Simulation summary

* PbTm2Se4 in I-42d: r²SCAN+rVV10 formation energy from the elements -1.64 eV per atom
* Rh2Ti3 in P4/mmm: r2SCAN shear modulus μ 37 GPa, Young's modulus 105 GPa
* W5SiB18 in P3m1: r2SCAN magnetization M 0.00 μ_B/atom
* LiMg2GaS4 in I-42m: r²SCAN+rVV10 formation energy from the elements -1.41 eV per atom
* B-tantalum pentoxide: HSE06 calculated VBM–CBM gap 4.73 eV [expt.: Ta2O5 (phase not stated): band gap = 4.0 eV (n-type)]
* ZnLaBaTe3 in Pnma: r²SCAN+rVV10 magnetization M 0.00 μ_B/atom
* Sc2AsS in R-3m: r²SCAN+rVV10 elongation of the Wulff polyhedron 1, equilibrium crystal shape (ECS) flatness 1, relative area of the most exposed facet family in the Wulff construction 100 %, average surface energy of the equilibrium crystal shape 0.84 J m⁻², E_form (5 nm NP) -1.754 eV per atom, sphericity of the Wulff shape 0.81
* Cr2Si2O7 in C2/m: r2SCAN bulk modulus K 195 GPa
* NiTbGe2 in Cmcm: PBEsol crystallographic density D_x 8.72 g/cm^3, energy relative to the most stable decomposition products -17 meV per atom, electronic DOS g(E_F) 0.41 per eV per atom
* ordered Mg0.5Cd0.5O in R-3m: r²SCAN+rVV10 energy separation to the next conduction band at the CBM 4.76 eV, minimum splitting between the top two valence bands near the VBM 0.00 eV, effective hole mass m_h* along the direction of smallest mass 0.77 mₑ, hole effective mass in the heaviest direction 2.08 mₑ, abs(E_v↑ − E_v↓) 0.00 eV, separation ΔE between the top valence band and the next lower band at the hole band edge 1.25 eV
* Mg2Ag3 in I4/mmm: r²SCAN+rVV10, harmonic lowest Γ-point optical phonon frequency (r2SCAN, negative if imaginary) 88 cm⁻¹, highest optical phonon frequency at the Gamma point calculated with r2SCAN without LO/TO splitting 249 cm⁻¹, lowest r2SCAN vibrational frequency among modes that double the unit cell (negative for an imaginary mode) 7 cm⁻¹, r²SCAN minimum phonon frequency (negative if imaginary, otherwise set to 0) 0 cm⁻¹, highest r2SCAN phonon frequency 254 cm⁻¹, mean phonon wavenumber at the r²SCAN level 144 cm⁻¹
* CuIn31P32 in P-43m: HSE06 calculated VBM–CBM gap 0.00 eV
* RuNi3Si4 (10-1) surface in Pm, NSP calculation: r2SCAN surface formation energy 1.88 J m⁻²
* Hf2YB6 (10-12) surface in P6/mmm: PBEsol surface formation energy 3.21 J m⁻²
* Al5Bi3O12 in Ia-3d: r2SCAN crystallographic density D_x 6.86 g/cm^3, energy relative to the most stable decomposition products 59 meV per atom, energy of cohesion 5.46 eV per atom
* gallium antimonide-I (110) surface: r2SCAN (remark: on (110), C next to Ga, O to Ga and Sb) r2SCAN dissociative adsorption energy of CO2 (adjacent fragments) 0.97 eV